Simulation summary

Crystal	Space group	System	Method	Remark	Result
the gas-phase dissociative ionization e⁻ + CHFClI → CHClI⁺ + F + 2 e⁻	-	-	B2GP-PLYP-D3(BJ)//ωB97X-D3(BJ)	this method's mean absolute error is over its lab check's limit	thermochemical threshold energy at 0 K 12.38 eV
zinc-blende ZnS(110), with one H2S for each top Zn, a third of them split into SH and H	-	-	PBEsol ΔSCF on r²SCAN+rVV10 geometries	its lab check passed, but had no case like this; the surface is metastable, as it has a lower form; its calibration, in a metal, may not carry over	core-level Zn 2p3/2 binding energy (interior line, about 6 Å deep, from the vacuum level, calibrated to one measured line) 1026.46 eV
CH₃C(a) → CH₃(a) + C(a), Al₃Ti(110), Al termination	-	-	optB88-vdW//rev-vdW-DF2	the same calculation in rev-vdW-DF2 missed its lab check	activation barrier from the adsorbed reactant 1.78 eV
3C-SiC	F-43m	Zr on C's site, charge +2, Zr relaxed off the site, like an interstitial beside a vacancy, no free-carrier scattering, 1e20 defects/cm³	r²SCAN + T-matrix and Boltzmann transport	this method missed its lab check on dopants that give free carriers; the defect's scattering is probably a little low; may not be converged in the phonon mesh	lattice thermal conductivity at 300 K (free paths limited by boundaries to 20 nm) 23.4 W/(m K); lattice thermal conductivity at 300 K (free paths limited by boundaries to 100 nm) 41.6 W/(m K); lattice thermal conductivity at 300 K (free paths limited by boundaries to 1000 nm) 63.2 W/(m K)
InAs (F-43m) with Bi on 6.25% of the As sites (1.1×10²¹ cm⁻³)	-	periodic array of neutral dopants, at the undoped r2SCAN+rVV10 lattice, site symmetry -43m	r²SCAN	not checked against measurements	mean nearest-neighbor distance of Bi 2.817 Å; displacement of Bi from the lattice site 0.00 Å; mean nearest-neighbor distance of the replaced atom in the undoped host 2.634 Å
amorphous InGaZnO₄ quenched at 3 K/ps	-	O atom (bonded to 1 In, 1 Ga and 1 Zn at 1.89 to 2.07 Å), melt-quench model no. 5, without defects	r²SCAN	such values missed their lab check; a learned potential made the glass	quadrupole coupling C_Q of ¹⁷O 4.60 MHz; field-gradient asymmetry η 0.48
one hafnium atom incorporated on the aluminum sublattice of Al₃Sc at 2.5 Å below the Al/Sc-terminated (111) face	-	-	rev-vdW-DF2	this method missed its lab check on pure metals	substitution energy (Hf taken from solid Hf, Al returned to solid Al) 1.03 eV; segregation energy (from the like site 4.9 Å deep, negative if this site is favored) -0.15 eV
ZnTe	F-43m	I on Te's site, with the pure elements as reservoirs	HSE	not checked against measurements	formation energy with Fermi level in mid gap 0.72 eV; most stable charge with Fermi level in mid gap 1 e; formation energy with Fermi level at valence band top (charge +1) -0.44 eV; formation energy with Fermi level at valence band top (charge -1) 3.94 eV
bare Mo(110) surface	-	reaction H2 → H* + H*, 1.12 nm² periodic slab model	optB88-vdW//r²SCAN+rVV10	not checked against measurements	reaction energy (from the separated reactants to the adsorbed products) -1.33 eV
wurtzite AlN	P63mc	P on Al's site, neutral, 1e20 defects/cm³, 300 K, relaxation-time approximation	PBEsol (partly with r²SCAN force constants) + T-matrix and Boltzmann transport	the same calculation in r2SCAN missed its lab check	phonon frequency (below which 50% of the heat is carried) 4.9 THz; phonon mean free path (below which 50% of the heat is carried) 120 nm
Ni₄YSi	Cmmm, No. 65	orientation average, monocrystalline, completely diffuse surface scattering, lattice constant a < b	RPBE + a Boltzmann size-effect model	not checked against measurements; its bulk resistivity comes from a calculation that missed its lab check	square-wire resistivity at 295 K (5 nm wide) 41.1 μΩ cm; square-wire resistivity at 295 K (10 nm wide) 28.8 μΩ cm; square-wire resistivity at 295 K (20 nm wide) 22.6 μΩ cm; square-wire resistivity at 295 K (50 nm wide) 19.1 μΩ cm
lone W adatom on the Al-alloyed Cu(100) surface, with Al in 25% of top-layer sites	-	-	r²SCAN+rVV10	the adatom is metastable, as it's lower once it enters or rearranges the surface; functionals disagree on its spin; the added element's arrangement is assumed	distance to the nearest Cu atom (at its lowest site) 2.50 Å; height above the clean surface's outermost atom (at its lowest site) 1.72 Å; Bader charge (at its lowest site) -0.21 e; magnitude of its Hirshfeld spin moment (at its lowest site) 3.22 μB
diamond cubic Si	Fd-3m	interstitial Mg, charge +2, Td symmetry, atom: the defect's Mg, with 10 Si as neighbours	HSE06 at r²SCAN's lattice	-	single-atom (Einstein) wavenumber (stiffest axis, with all other atoms held, 64-site cell, one k-point) 314 cm-1
the aqueous cleavage of the Si-Si bond of Si(SiH3)2(OH)-SiH3 (a cluster model of silicon) by HF2⁻	-	no further explicit waters, etchant at 1 mol/L, associative path	PBE0-D3(BJ)/SMD//B3LYP-D4	this method missed its lab check; with so few waters the separated reactants lie too high, so the etchant seems too reactive	Gibbs energy of the reactant complex relative to the separated reactants (25 °C) 2.9 kJ/mol; Gibbs energy of the first transition state relative to the separated reactants (Si-F forms and H transfer, 25 °C) 64.0 kJ/mol; Gibbs energy of the intermediate relative to the separated reactants (adduct, 25 °C) 29.4 kJ/mol; Gibbs energy of the second transition state relative to the separated reactants (Si-Si breaks and 2 H transfers, 25 °C) 70.7 kJ/mol; Gibbs energy of the product complex relative to the separated reactants (25 °C) -75.0 kJ/mol
perovskite-phase SrTiO₃ with Sn occupying 2 of the Ti sites in 8 formula units	-	stress-free SQS, single configuration, sp. gr. Cc, pseudocubic c ≥ b ≥ a	GGA-PBEsol	not checked against measurements; omits the quantum motion that keeps real SrTiO3 non-polar; includes local shifts around the defects	mean polar displacement of Ti along a 0.096 Å; mean polar displacement of Ti along b 0.019 Å; mean polar displacement of Ti along c 0.019 Å
clean Ru(0001) vs. amorphous SiO₂ with 4.1 OH/nm²	-	initial uptake of bis(cyclopentadienyl)ruthenium after the inhibitor butanal (100 Pa; a full layer wherever it stays), precursor gas at 10 Pa	transition-state theory on rev-vdW-DF2//r²SCAN+rVV10 (no better than guessing on published processes)	this method missed its lab check on sticking probabilities; first steps on ideal surfaces, not a film's selectivity; one patch of a glass that a learned potential made; the slab has a lower form; this approach missed its lab check on selectivity; uptake on Ru(0001) may be too high	log10 of the uptake rate on Ru(0001) over that on SiO2 (150 °C) -0.3; log10 of the uptake rate on Ru(0001) over that on SiO2 (250 °C) -1.2; log10 of the uptake rate on Ru(0001) over that on SiO2 (350 °C) -1.7
single gas-phase pair of neutral Te and Ir atoms	-	lowest electronic state found, unrestricted calculation	scalar-relativistic LDA	unlike r2SCAN's	net number of unpaired spins (2 Å apart) 1
a-Ga₂O₃	-	O atom (bonded to 3 Ga at 1.82 to 1.85 Å), melt-quench model no. 3, without defects	LAK on r²SCAN geometries	such values missed their lab check; a learned potential made the glass	quadrupole coupling C_Q of ¹⁷O 5.05 MHz
rock salt MgO	-	Cuᵢ defect, charge state +1	HSE	-	distance from Cu to O (the 4 nearest O) 1.94 Å; distance from Cu to Mg (the 4 nearest Mg) 2.18 Å
B in place of one Co atom 3.8 Å below the Co/Si-terminated CoSi2(110) surface	-	-	rev-vdW-DF2	this method missed its lab check on pure metals	substitution energy (B taken from gaseous BH3 minus 3/2 H2, Co returned to ferromagnetic solid Co) 0.61 eV
Pca2_1 HfO₂ (011) slab in vacuum (8 cation layers)	-	unpassivated film, in-plane lattice biaxially strained by -1.5%, c is the polar axis, surface names follow its pre-relaxation polarization	LDA on r²SCAN+rVV10 geometries	not checked against measurements	energy of the equally strained crystal that it was cut from relative to the bulk monoclinic (P21/c) phase without strain 48.5 meV per cation
Ga(NH₂) + F⁻ channel of DEA to gaseous GaF(NH₂)	-	-	r²SCAN-D4//ωB97X-D3(BJ)	not checked against measurements	thermochemical threshold energy at 0 K 0.40 eV
single gas-phase pair of neutral V and Rb atoms	-	lowest electronic state found, unrestricted calculation	scalar-relativistic CCSD(T)	less sure, as one determinant describes the pair poorly; unlike r2SCAN's	net number of unpaired spins (2 Å apart) 4; net number of unpaired spins (2.2 Å apart) 4; net number of unpaired spins (2.4 Å apart) 4
antipolar orthorhombic (Pbca) HfO2 with Ti on 6.25% of the cation sites	-	clamped to the polar phase's (111) plane at +3% biaxial strain, in its own lowest orientation, one quasi-random Hf30Ti2O64 cell	r²SCAN+rVV10	not checked against measurements	energy relative to the polar Pca21 film 14.9 meV per formula unit